Computed values

At the r²SCAN+rVV10 with HSE06 band edges level, a film of Ag(111) on ScNiSb(110), coincidence cell 3 (remark: this method failed a lab check: a barrier's change between two metals on one substrate) shows an electron barrier of 0.281 eV and a hole barrier of 0.0794 eV.
At the r²SCAN+rVV10 level, GaAs(110) deposited on TiO₂(112) (I4₁/amd) shows a work of separation of 0.295 J/m², a shortest distance across of 1.86 Å and an interface dipole of -0.276 eV.
At the r²SCAN+rVV10 with HSE06 band edges level, the Rb₂HgO₂(001)/SiGe(110) interface shows a valence offset (film less substrate) of -0.701 eV and a conduction offset (film less substrate) of 1.68 eV.
According to r²SCAN+rVV10, Pnma CuSbS2(001) on F-43m GaP(100) has a work of separation of 0.907 J/m², a shortest distance across of 2.21 Å and an interface dipole of -0.0851 eV.
At the r2SCAN level, yttrium thorium nitride (YThN₂) (P4/mmm) shows a bulk modulus of 178 GPa.
According to r²SCAN+rVV10, Fm-3m Li2Se(111) on I4/mmm Ba2ZrO4(001) has a work of separation of 0.816 J/m², a shortest distance across of 1.78 Å and an interface dipole of 0.865 eV.
According to r²SCAN+rVV10, YSb(100) deposited on GeAsSe(001) (remark: this method failed a lab check: work of separation) has a work of separation of 0.360 J/m².
At the r²SCAN+rVV10 level, cubic LaAlO₃(100) deposited on hexagonal GaN(112̄0) shows a work of separation of 2.57 J/m², a shortest distance across of 1.87 Å and an interface dipole of -1.54 eV.
According to r²SCAN+rVV10, Nb(100) deposited on NaMgF₃(101) (remark: this method failed a lab check: work of separation) has a work of separation of 0.871 J/m².
At the HSE06 + spin-orbit coupling level, the Si/Si₀.₆₈₇₅Ge₀.₁₈₇₅Sn₀.₁₂₅ heterojunction on Si₀.₆₈₇₅Ge₀.₁₈₇₅Sn₀.₁₂₅(001) shows a hole barrier from the first layer into the second of -0.214 eV, a calculated first layer's gap of 0.586 eV and a calculated second layer's gap of 0.807 eV.
According to r²SCAN+rVV10, Co₂B(101) deposited on MnPt(001), coincidence cell 3 has a shortest distance across of 2.22 Å.
At the r²SCAN+rVV10 with HSE06 band edges level, the BaAgP(0001)/GeSe(100) interface shows a valence offset (film less substrate) of 1.18 eV and a conduction offset (film less substrate) of 0.587 eV.
According to r²SCAN+rVV10, Ti(0001) deposited on BaF₂(111) has a shortest distance across of 2.13 Å and an interface dipole of 3.18 eV.
At the r²SCAN+rVV10 level, P-6m2 WC(11-20) on P63/mcm Nb5N6(10-12) shows a work of separation of 3.24 J/m², a shortest distance across of 2.03 Å and a contact potential of 1.50 eV.
At the r²SCAN+rVV10 level, VIr₃(110) deposited on Cu(111), coincidence cell 3 shows a work of separation of 4.10 J/m², a shortest distance across of 2.45 Å and a contact potential of -0.237 eV.
At the r²SCAN+rVV10 with HSE06 band edges level, I41/a BaMoO4(001) on Fm-3m NaCl(100) shows a valence offset (film less substrate) of -0.207 eV and a conduction offset (film less substrate) of -1.37 eV.
At the HSE06 + spin-orbit coupling level, Al0.3125Ga0.6875As0.5625P0.4375/In0.25Al0.75P on In0.25Al0.75P(001) shows an electron barrier from the first layer into the second of -0.349 eV, a hole barrier from the first layer into the second of 0.538 eV, a calculated first layer's gap of 2.01 eV and a calculated second layer's gap of 2.20 eV.
According to r²SCAN+rVV10, monoclinic MoTe₂(001) deposited on WSi₂(101) has a work of separation of 0.642 J/m², a shortest distance across of 2.57 Å and a contact potential of -0.452 eV.
At the HSE06 + spin-orbit coupling level, the Ga₀.₃₇₅In₀.₆₂₅P/In₀.₈₇₅Al₀.₁₂₅As₀.₁₂₅P₀.₈₇₅ heterojunction on AlP₀.₄₃₇₅Sb₀.₅₆₂₅(110) shows an electron barrier from the first layer into the second of 0.131 eV, a hole barrier from the first layer into the second of 0.0742 eV, a calculated first layer's gap of 1.30 eV and a calculated second layer's gap of 1.50 eV.
At the r²SCAN+rVV10 level, LiF(100) deposited on MgMoN₂(101̄4), coincidence cell 2 shows a work of separation of 1.20 J/m², a shortest distance across of 2.03 Å and an interface dipole of -1.21 eV.
According to r²SCAN with HSE06 band edges, the YSi/Ge(001) interface has an electron barrier of 0.240 eV and a hole barrier of 0.412 eV.
According to r²SCAN+rVV10, P-3m1 SiTe2(0001) on Pmc21 AlGaN2(010) [wurtzite (10-10)], fit 2 has a shortest distance across of 2.16 Å and an interface dipole of 0.109 eV.
According to r²SCAN+rVV10 with HSE06 band edges, a film of Pt(100) on LaCuO₂(011̄2) (remark: this method failed a lab check: a barrier's change between two metals on one substrate) has an electron barrier of 2.06 eV and a hole barrier of 1.76 eV.
At the r²SCAN+rVV10 with HSE06 band edges level, Pnma SrCaGe(100) on R-3c IrF3(10-11) shows a valence offset (film less substrate) of 1.89 eV and a conduction offset (film less substrate) of -0.482 eV.
At the r²SCAN+rVV10 with HSE06 band edges level, the BaZnOS(010)/SrS(100) interface shows a valence offset (film less substrate) of -0.749 eV and a conduction offset (film less substrate) of -0.787 eV.
According to r²SCAN+rVV10 with HSE06 band edges, the AlP(100)/ZnO(112̄0) interface has a valence offset (film less substrate) of 1.49 eV and a conduction offset (film less substrate) of 1.23 eV.
According to r²SCAN+rVV10 with HSE06 band edges, the RbTmS₂(101̄1)/PrN(100) interface, coincidence cell 2 (remark: 4f levels left out) has a valence offset (film less substrate) of -2.32 eV and a conduction offset (film less substrate) of 0.445 eV.
According to r²SCAN+rVV10 with HSE06 band edges, F-43m TiCoSb(110) on I-42d AgAlSe2(101) has a valence offset (film less substrate) of 0.915 eV and a conduction offset (film less substrate) of 0.00263 eV.
At the r²SCAN+rVV10 with HSE06 band edges level, the SiGe(110)/InAs(110) interface shows a valence offset (film less substrate) of 0.923 eV and a conduction offset (film less substrate) of 1.64 eV.
At the r²SCAN+rVV10 level, monoclinic Ga₂O₃(100) deposited on CaSe(100) shows a work of separation of 0.432 J/m², a shortest distance across of 2.79 Å and an interface dipole of -0.132 eV.
At the r²SCAN+rVV10 level, LiPd(101̄0) deposited on BaAg₂(011) shows a work of separation of 1.95 J/m², a shortest distance across of 2.60 Å and a contact potential of 2.21 eV.
According to r²SCAN+rVV10, Ge(111) deposited on RbLuO₂(0001) has a work of separation of 0.517 J/m², a shortest distance across of 3.67 Å and an interface dipole of 3.92 eV.